Calculated properties

diffusion of the Co vacancy along the coincidence interface of B20 CoSi(001) with Ta-terminated WC-type TaN(0001), 8:21 lattice match, 0° rotation, strains of -0.5% and -1.5% in TaN; DFT (PBEsol) (remark: the same calculation in r2SCAN missed its lab check; an idealized interface; not relaxed in its magnetic state; the saddle's electronic state is unsure; the interface was relaxed in a higher electronic state); migration barrier in the easiest direction minus the bulk's: -0.28 eV; migration barrier in the easiest direction minus the bulk's, plus the segregation energy: -0.73 eV
diffusion of the Al self-interstitial along the Σ7 (321)[-111] symmetric tilt grain boundary in CsCl-type RuAl; r2SCAN meta-GGA (remark: not checked against measurements; a path might leave an antisite behind; may depend on the cell's width; the defect's lowest form includes an antisite, and might come apart); migration barrier in the easiest direction minus the bulk's: 0.51 eV; migration barrier in the easiest direction minus the bulk's, plus the segregation energy: -3.39 eV
diffusion of the Si self-interstitial along the (101) twin boundary in MnP-type NiSi; r2SCAN meta-GGA (remark: not checked against measurements; a path might leave an antisite behind; the defect's lowest form includes an antisite, and might come apart); migration barrier in the easiest direction minus the bulk's: -0.91 eV; migration barrier in the easiest direction minus the bulk's, plus the segregation energy: -3.88 eV
diffusion of the Al self-interstitial along the coincidence interface of RuAl(110) with Ta-terminated WC-type TaN(0001), 6:10 lattice match, 24.7° rotation, strains of 1.6% and -0.5% in TaN; RPBE (remark: the same calculation in r2SCAN missed its lab check; an idealized interface; the defect's lowest form includes an antisite, and might come apart; a path might leave an antisite behind); migration barrier in the easiest direction minus the bulk's: 0.86 eV; migration barrier in the easiest direction minus the bulk's, plus the segregation energy: -0.63 eV
diffusion of the Al self-interstitial along the coincidence interface of NiAl(110) with two sheets of graphene, 9 surface cells on 20 of graphene, rotated 30°, with graphene strained by 0.8% and -1.2%; RPBE+D4 (remark: the same calculation in r2SCAN missed its lab check; an idealized interface; its dispersion energy is unsure; the defect's lowest form includes an antisite, and might come apart); migration barrier in the easiest direction minus the bulk's: 0.43 eV; migration barrier in the easiest direction minus the bulk's, plus the segregation energy: -4.24 eV
diffusion of the Co vacancy along the coincidence interface of B20 CoSi(001) with N-terminated TiN(111), 6:15 lattice match, 0° rotation, strains of 1.5% and -2.4% in TiN; r2SCAN meta-GGA (remark: this method missed its lab check; an idealized interface; the host has moments that may be an artifact; not relaxed in its magnetic state; the saddle's electronic state is unsure; the interface was relaxed in a higher electronic state); migration barrier in the easiest direction minus the bulk's: -1.34 eV; migration barrier in the easiest direction minus the bulk's, plus the segregation energy: -2.09 eV
migration of the Al self-interstitial along the Σ5 (310)[001] STGB in CsCl-type NiAl; RPBE (remark: not checked against measurements; a path might leave an antisite behind; may depend on the cell's width; the defect's lowest form includes an antisite, and might come apart); migration barrier in the easiest direction minus the bulk's: 0.75 eV; migration barrier in the easiest direction minus the bulk's, plus the segregation energy: -3.31 eV
diffusion of the Al self-interstitial along the coincidence interface of CoAl(110) with Si-terminated 3C-SiC(111), 8:11 lattice match, 12.4° rotation, strains of 3.1% and -3.3% in SiC; DFT (PBEsol) (remark: the same calculation in r2SCAN missed its lab check; an idealized interface; metastable, as the host can rebuild around the defect; not relaxed in its magnetic state; may depend on the cell's width; the defect's lowest form includes an antisite, and might come apart; a path might leave an antisite behind; the interface was relaxed in a higher electronic state); migration barrier in the easiest direction minus the bulk's: 0.91 eV; migration barrier in the easiest direction minus the bulk's, plus the segregation energy: -4.08 eV
diffusion of the Al vacancy along the coincidence interface of RuAl(110) with Ti-terminated TiN(111), 13:21 lattice match, 11.3° rotation, strains of 1.7% and -1.2% in TiN; DFT (PBEsol) (remark: the same calculation in r2SCAN missed its lab check; an idealized interface; not relaxed in its magnetic state); migration barrier in the easiest direction minus the bulk's: -0.07 eV; migration barrier in the easiest direction minus the bulk's, plus the segregation energy: -1.07 eV
diffusion of the Sc self-interstitial along the coincidence interface of Al3Sc(111) with O-terminated α-quartz SiO2(0001), 3:4 lattice match, 30° rotation, strains of 1.7% and 1.7% in SiO2; r2SCAN meta-GGA (remark: this method missed its lab check; an idealized interface; metastable, as the host can rebuild around the defect; a path might leave an antisite behind; may depend on the cell's width; the defect's lowest form includes an antisite, and might come apart; a lower structure may exist); migration barrier in the easiest direction minus the bulk's: 1.08 eV; migration barrier in the easiest direction minus the bulk's, plus the segregation energy: -3.33 eV
diffusion of the Si self-interstitial along the metastable form of the coincidence interface of Si-terminated NiSi2(111) with N-terminated TiN(111), 7:12 lattice match, 10.9° rotation, strains of -2.8% and -2.8% in TiN; DFT (PBEsol) (remark: the same calculation in r2SCAN missed its lab check; an idealized interface; a path might leave an antisite behind; the defect's lowest form includes an antisite, and might come apart; the clean interface may be only metastable); migration barrier in the easiest direction minus the bulk's: 0.43 eV; migration barrier in the easiest direction minus the bulk's, plus the segregation energy: -3.84 eV
diffusion of the Si self-interstitial along the coincidence interface of B20 CoSi(001) with Ru(0001), domain matching at 5:15 surface unit cells, 11.6° twist, Ru carrying strains of 2.5% and -1.4%; r2SCAN meta-GGA (remark: this method missed its lab check; an idealized interface; the host has moments that may be an artifact; not relaxed in its magnetic state; the defect's lowest form includes an antisite, and might come apart; the interface was relaxed in a higher electronic state); migration barrier in the easiest direction minus the bulk's: 1.31 eV; migration barrier in the easiest direction minus the bulk's, plus the segregation energy: -3.69 eV
diffusion of the Ni self-interstitial along the Σ3 (111)[1-10] symmetric tilt grain boundary in fluorite NiSi2; DFT (PBEsol) (remark: not checked against measurements; a path might leave an antisite behind); migration barrier in the easiest direction minus the bulk's: -0.92 eV; migration barrier in the easiest direction minus the bulk's, plus the segregation energy: -2.35 eV
diffusion of the Al self-interstitial along the coincidence interface of Al-terminated θ-CuAl2(001) with O-terminated α-quartz SiO2(0001), matched at 3:5 surface cells, rotated by 15°, SiO2 strained by 3.5% and -0.4%; DFT (PBEsol) (remark: the same calculation in r2SCAN missed its lab check; an idealized interface; may depend on the cell's width; the defect's lowest form includes an antisite, and might come apart); migration barrier in the easiest direction minus the bulk's: 0.13 eV; migration barrier in the easiest direction minus the bulk's, plus the segregation energy: -1.19 eV